According to r2SCAN, NaLiIn2Te4 (I-4) (shear strain of +3% between the [001] and [100] directions) has a frequency of the lowest Γ-point optical mode (negative values denote imaginary frequencies) of 38.08 1/cm, a relative permittivity εr (electronic contribution, averaged over directions) of 5.981 and an orientationally averaged refractive index in the long-wavelength limit of 2.446.
At the r²SCAN+D3(BJ) level, AgAsCO (P21/m) shows a frequency of the lowest Γ-point optical mode (negative values denote imaginary frequencies) of 24.30 1/cm.
According to PBEsol, BaAgPSe3 (P21/m) has a frequency of the lowest Γ-point optical mode (negative values denote imaginary frequencies) of -132.6 1/cm.
At the PBEsol level, In4GaP3Sb2 (R3m) (under 4 GPa) shows a frequency of the lowest Γ-point optical mode (negative values denote imaginary frequencies) of 22.25 1/cm.
At the HSE06 level, WAg5 (R32) shows a frequency of the lowest Γ-point optical mode (negative values denote imaginary frequencies) of 51.01 1/cm.
According to PBEsol, GaAl3N4 (R-3m) (uniaxially strained by -0.75% along [1-100]) has a frequency of the lowest Γ-point optical mode (negative values denote imaginary frequencies) of 148.9 1/cm, an average κL at 300 K of 20.08 W/(m·K), a lattice thermal conductivity κ⊥ (normal to c) at 300 K of 24.15 W/(m·K), a κph ∥ c at 300 K of 11.93 W/(m·K) and a Tr(κL)/3 at 300 K with zero isotopic mass variance of 20.20 W/(m·K).
According to r²SCAN+D3(BJ)-ATM, BaGeAs2O8 (C2/m) (-3% (001) biaxial strain) has a frequency of the lowest Γ-point optical mode (negative values denote imaginary frequencies) of 82.73 1/cm, a relative permittivity εr (electronic contribution, averaged over directions) of 3.160 and an orientationally averaged refractive index in the long-wavelength limit of 1.778.
According to rev-vdW-DF2, PdSe2Br6 (P-1) (under 4 GPa) has a frequency of the lowest Γ-point optical mode (negative values denote imaginary frequencies) of 45.78 1/cm.
According to MACE-MPA-0 (machine-learned potential), TiNiSi (P4/nmm) has a frequency of the lowest Γ-point optical mode (negative values denote imaginary frequencies) of 156.0 1/cm.
According to PBEsol, ScInGa2N4 (P3m1) has a frequency of the lowest Γ-point optical mode (negative values denote imaginary frequencies) of 76.21 1/cm, an average κL at 300 K of 46.01 W/(m·K), a lattice thermal conductivity κ⊥ (normal to c) at 300 K of 56.85 W/(m·K), a κph ∥ c at 300 K of 24.31 W/(m·K) and a Tr(κL)/3 at 300 K with zero isotopic mass variance of 47.73 W/(m·K).
According to r2SCAN, delafossite CuInO2 (R-3m) (uniaxially strained by -1.5% along [11-20]) has a frequency of the lowest Γ-point optical mode (negative values denote imaginary frequencies) of 127.2 1/cm.
According to r2SCAN, Ti2CoIr3 (R-3m) (remark: doubtful: the cells may be in different spin or electronic states, so their differences needn't come from the stated change) has a frequency of the lowest Γ-point optical mode (negative values denote imaginary frequencies) of -105.2 1/cm.
According to HSE06, Na4Au2PAs (Amm2) has a frequency of the lowest Γ-point optical mode (negative values denote imaginary frequencies) of 48.14 1/cm.
According to r2SCAN, Ba2LiAuAs2 (P-6m2) (+2% biaxial strain in the (10-10) plane, other dimensions held) has a frequency of the lowest Γ-point optical mode (negative values denote imaginary frequencies) of 56.48 1/cm.
At the r2SCAN level, Cd4Bi6O13 (Amm2) (on the lattice of Ca4Bi6O13) shows a frequency of the lowest Γ-point optical mode (negative values denote imaginary frequencies) of 41.01 1/cm, a relative permittivity εr (electronic contribution, averaged over directions) of 5.536 and an orientationally averaged refractive index in the long-wavelength limit of 2.353.
According to r2SCAN, Rb2SeCl6 (Fm-3m) has a frequency of the lowest Γ-point optical mode (negative values denote imaginary frequencies) of 41.53 1/cm, a relative permittivity εr (electronic contribution, averaged over directions) of 3.336, an orientationally averaged refractive index in the long-wavelength limit of 1.827 and a double refraction (ne − no) of 0.000.
According to MACE-MPA-0 (machine-learned potential), Sn6SiO8 (F-43m) (at 5 GPa) has a frequency of the lowest Γ-point optical mode (negative values denote imaginary frequencies) of 21.57 1/cm.
At the HSE06 level, Mg2YAg3 (P4/mmm) shows a frequency of the lowest Γ-point optical mode (negative values denote imaginary frequencies) of 68.85 1/cm.
At the PET-OMAD-S (machine-learned potential) level, SrMgZn2Ge2 (P-3m1) shows a frequency of the lowest Γ-point optical mode (negative values denote imaginary frequencies) of 51.70 1/cm.
At the GFN1-xTB (tight binding) level, Sn2GeSi5 (Cmm2) shows a frequency of the lowest Γ-point optical mode (negative values denote imaginary frequencies) of 50.76 1/cm.
According to PBEsol, ZnTeO4 (P2/c) (using the ZnWO4 cell parameters) has a frequency of the lowest Γ-point optical mode (negative values denote imaginary frequencies) of 125.5 1/cm.
At the PBEsol level, GaNbO4 (I-4) shows a frequency of the lowest Γ-point optical mode (negative values denote imaginary frequencies) of 25.65 1/cm, a relative permittivity εr (electronic contribution, averaged over directions) of 2.461, an orientationally averaged refractive index in the long-wavelength limit of 1.569 and a double refraction (ne − no) of 0.000.
At the HSE06 level, BaMgW2O8 (I-4m2) shows a frequency of the lowest Γ-point optical mode (negative values denote imaginary frequencies) of -179.6 1/cm.
According to PET-OMat-S (machine-learned potential), MgPb5SSe5 (P2/m) has a frequency of the lowest Γ-point optical mode (negative values denote imaginary frequencies) of 11.56 1/cm.
According to r2SCAN, ZrRuNiAl (F-43m) has a frequency of the lowest Γ-point optical mode (negative values denote imaginary frequencies) of 174.0 1/cm.
At the r²SCAN+D3(BJ) level, β-SeO2 (Pmc21) (-0.8% (001) biaxial strain) shows a frequency of the lowest Γ-point optical mode (negative values denote imaginary frequencies) of 48.48 1/cm.
According to HSE06, LuMoO4F (P-1) has a frequency of the lowest Γ-point optical mode (negative values denote imaginary frequencies) of 69.22 1/cm.
At the PBEsol level, Al3BAs3Sb (P3m1) (using the Al3BP3Sb cell parameters) shows a frequency of the lowest Γ-point optical mode (negative values denote imaginary frequencies) of 19.25 1/cm.
According to LDA, 1T-CrTe2 has a frequency of the lowest Γ-point optical mode (negative values denote imaginary frequencies) of 108.4 1/cm.
According to PBEsol, Pb6CdSTe6 (R3m) (+1.5% (0001) biaxial strain) has a frequency of the lowest Γ-point optical mode (negative values denote imaginary frequencies) of 22.52 1/cm.
At the PBEsol level, Mg2La2Pd (I4/mmm) (+1.5% biaxial strain in the (001) plane) shows a frequency of the lowest Γ-point optical mode (negative values denote imaginary frequencies) of 48.13 1/cm.
At the PET-OMat-S (machine-learned potential) level, Cu2GeSTe2 (Imm2) (+1.5% uniaxial strain along [001]) shows a frequency of the lowest Γ-point optical mode (negative values denote imaginary frequencies) of 52.34 1/cm.